When rhombohedral AlCu2PtSc4 [R-3m, rhombohedral] is calculated with r²SCAN+SOC (remark: doubtful: it includes the strain energy of another functional's geometry), the heat of formation is -0.6 eV per atom.
When tetragonal Ba3Bi8CaMg4 [I4mm, tetragonal] is calculated with SevenNet-0 (machine-learned potential), the polycrystalline transverse sound velocity is 1.188 km s⁻¹ and the θD from elastic constants is 121.6 K.
We ran TM on Nb replacing Ta in tetragonal MnPt2Ta [P4/mmm, tetragonal] (sublattice concentration 1/8) (remark: doubtful: it includes the strain energy of another functional's geometry) and found that its substitution energy is 0.1 eV.
When Na replacing Zn in ilmenite-type zinc metasilicate (sublattice concentration 1/8) is calculated with PBEsol, the substitution energy is 1.5 eV.